Simulation summary

the gas-phase reaction Hf(N(CH₃)₂)4 + CH₃ → Hf(CH₃NCH₂)(N(CH₃)₂)3 + CH₄ was studied in ωB97X-D3(BJ), where its Hf Hirshfeld charge (first product) equals 0.71 e, its C-H distance (new bond, second product) equals 1.10 angstrom, its Mayer bond index for the C-H bond formed in the second product equals 1.00 and its partial atomic charge of carbon in the second product (Hirshfeld method) equals -0.17 e.